GeNi₂Si(001) surface [P2₁/m], spin-restricted by r2SCAN => surface energy 1.43 J/m2
yttrium tungsten carbide (YWC₂) [Pnma], (001) surface by r2SCAN => surface energy 1.84 J/m2